Task: estimate the r²SCAN result for MnPt₃Ni₄ [P4/mmm] (under biaxial strain of +1% in the (001) plane, other dimensions fixed) (remark: not the ground state).
Answer: net magnetic moment 1.06 μB/atom

Q: What does rev-vdW-DF2 give for VZrPt2S8 [P3m1] (at 1.5 GPa)?
A: The net magnetic moment is 0.09 μB/atom.

Task: estimate the GGA-PBEsol result for TaMnRh₂ [P4/mmm].
Answer: net magnetic moment 0.98 μB/atom

Q: What does MS-PBEl give for Ti₂FePd₉ [P4/mmm]?
A: The net magnetic moment is 0.38 μB/atom.

Task: estimate the GGA-PBEsol result for WMoIr₂Co₄ [Amm2] (under biaxial strain of -0.5% in the (001) plane).
Answer: net magnetic moment 0.15 μB/atom

Task: estimate the PBE+U result for GdMn₅P₃ [Cmcm].
Answer: net magnetic moment 0.22 μB/atom

Q: What does r²SCAN give for post-perovskite Fe2O3 [Cmcm]?
A: The net magnetic moment is 1.98 μB/atom.
Experiment gives Fe2O3 (maghemite (γ)) a saturation moment per atom of 0.5 μB.

Task: estimate the MVS result for Pd3Co2In2 [C2/m] (+3% biaxial strain in the (100) plane, other dimensions held).
Answer: net magnetic moment 0.58 μB/atom

Task: estimate the GGA-PBEsol result for Mn₅Pt₄Au [P4/mmm] (magnetic ordering: ferromagnetic).
Answer: net magnetic moment 2.13 μB/atom

Task: estimate the HSE06+D3(BJ) result for Ca₂NiO₃Br [P4/nmm].
Answer: net magnetic moment 0.14 μB/atom

Task: estimate the GGA-PBEsol result for Fe2CrCSn [P4/mmm] (+2% biaxial strain in the (001) plane).
Answer: net magnetic moment 0.77 μB/atom

Task: estimate the r²SCAN result for YV₂O₆ [C2/m].
Answer: net magnetic moment 0.11 μB/atom

Q: What does DFT-LDA give for MnFe₂Al [P4/mmm]?
A: The net magnetic moment is 1.32 μB/atom.
Experimentally, MnFe2Al (L21) has a saturation moment per atom of 0.395 μB (spontaneous magnetisation at 4.2 or 5 K).

Q: What does r²SCAN give for CoNi4Cu4In3 [P3m1] (at 3 GPa)?
A: The net magnetic moment is 0.23 μB/atom.

Task: estimate the HSE result for RbTiBr₃ [P6₃/mmc] (under biaxial strain of -2.4% in the (112̄0) plane) (remark: doubtful: the k-mesh, or the interpolation on it, may be too coarse).
Answer: net magnetic moment 0.20 μB/atom

Q: What does EV93 give for Co₅AlCu [I4mm] (under biaxial strain of +0.8% in the (001) plane)?
A: The net magnetic moment is 1.01 μB/atom.

Q: What does OFR2 give for Sc₄FeCo [P4/mmm]?
A: The net magnetic moment is 0.13 μB/atom.

Q: What does GGA-PBEsol give for InMnGaBr₆ [P312]?
A: The net magnetic moment is 0.56 μB/atom.

Task: estimate the r²SCAN result for MnAl₂GeO₆ [R3].
Answer: net magnetic moment 0.50 μB/atom

Task: estimate the GGA-PBEsol result for TiVO4 [I-4m2].
Answer: net magnetic moment 0.16 μB/atom

Task: estimate the BEEF-vdW result for Fe₅Co₆In [Immm] (under biaxial strain of +1.6% in the (001) plane, other dimensions fixed).
Answer: net magnetic moment 1.97 μB/atom

Task: estimate the HSE result for MoFe₄Au [F4̄3m] (remark: doubtful).
Answer: net magnetic moment 1.48 μB/atom

Task: estimate the GGA-PBEsol result for MgFePdPt [Pmma] (75% unlike-species pairs, Pmma ordering).
Answer: net magnetic moment 0.87 μB/atom

Q: What does HSE give for LaCmBr3Cl3 [P-6] (-1.5% uniaxial strain along [11-20])?
A: The net magnetic moment is 0.88 μB/atom.